P3221 SiO2(10-10) on Pnma LaGaO3(110); r2SCAN+rVV10 with HSE06 band edges; valence band step from LaGaO₃ to SiO₂: -1.64 eV; conduction band step from LaGaO₃ to SiO₂: 0.717 eV
film of MgO(100) on MoO₃(100); r2SCAN+rVV10 with HSE06 band edges; valence band step from MoO₃ to MgO: 1.91 eV; conduction band step from MoO₃ to MgO: 5.40 eV
P-3m1 MgBr2(0001) on Fm-3m Cs2TeCl6(111); r2SCAN+rVV10 with HSE06 band edges; valence band step from Cs₂TeCl₆ to MgBr₂: -1.26 eV; conduction band step from Cs₂TeCl₆ to MgBr₂: 1.01 eV
film of GaGeTe(0001) on Dy₂O₂Te(102); r2SCAN+rVV10 with HSE06 band edges (remark: 4f levels left out); valence band step from Dy₂O₂Te to GaGeTe: -0.330 eV; conduction band step from Dy₂O₂Te to GaGeTe: -1.19 eV
film of hexagonal GaN(112̄0) on Bi₂GeO₅(100); r2SCAN+rVV10 with HSE06 band edges; valence band step from Bi₂GeO₅ to GaN: 1.16 eV; conduction band step from Bi₂GeO₅ to GaN: 0.829 eV
film of Ho₂O₃(110) on zinc-blende BN(110); r2SCAN+rVV10 with HSE06 band edges (remark: 4f levels left out); valence band step from BN to Ho₂O₃: -1.17 eV; conduction band step from BN to Ho₂O₃: -1.42 eV
P4/nmm LiOH(001) on F-43m BeS(110), fit 2; r2SCAN+rVV10 with HSE06 band edges; valence band step from BeS to LiOH: 0.960 eV; conduction band step from BeS to LiOH: 3.07 eV
film of orthorhombic perovskite BaTiO₃(010) on YScO₃(001); r2SCAN+rVV10 with HSE06 band edges; valence band step from YScO₃ to BaTiO₃: -0.536 eV; conduction band step from YScO₃ to BaTiO₃: -3.32 eV
film of SnSe(100) [Pnma] on TlF(100); r2SCAN+rVV10 with HSE06 band edges; valence band step from TlF to SnSe: 1.66 eV; conduction band step from TlF to SnSe: -0.850 eV
film of cubic CdSe(110) on Y₂O₃(110); r2SCAN+rVV10 with HSE06 band edges; valence band step from Y₂O₃ to CdSe: 1.21 eV; conduction band step from Y₂O₃ to CdSe: -3.08 eV
film of InGaN₂(100) [wurtzite (11-20)] on ZnO(112̄0), coincidence cell 2; r2SCAN+rVV10 with HSE06 band edges; valence band step from ZnO to InGaN₂: 1.01 eV; conduction band step from ZnO to InGaN₂: 0.0812 eV
P63/mmc GaS(0001) on Immm LiC(011); r2SCAN+rVV10 with HSE06 band edges; valence band step from LiC to GaS: 0.0242 eV; conduction band step from LiC to GaS: -2.34 eV
film of CaI₂(0001) on Ga₂Te₅(100); r2SCAN+rVV10 with HSE06 band edges; valence band step from Ga₂Te₅ to CaI₂: -1.05 eV; conduction band step from Ga₂Te₅ to CaI₂: 1.73 eV
film of CaF₂(110) on CuInS₂(110); r2SCAN+rVV10 with HSE06 band edges; valence band step from CuInS₂ to CaF₂: -4.94 eV; conduction band step from CuInS₂ to CaF₂: 3.37 eV
film of CaF₂(110) on MgSiN₂(010); r2SCAN+rVV10 with HSE06 band edges; valence band step from MgSiN₂ to CaF₂: -3.45 eV; conduction band step from MgSiN₂ to CaF₂: 0.456 eV
film of rhombohedral Al₂O₃(0001) on Si₂N₂O(110), coincidence cell 2; r2SCAN+rVV10 with HSE06 band edges; valence band step from Si₂N₂O to Al₂O₃: -0.448 eV; conduction band step from Si₂N₂O to Al₂O₃: 1.10 eV